Calculated properties

| Crystal | Space group | Method | Average DOS within approximately ±0.4 eV of the Fermi level [states/eV per atom] |
|---|---|---|---|
| Nb₂Ta₂SrO₆ | P4/mmm, tetragonal | r2SCAN+rVV10 | 0.211 |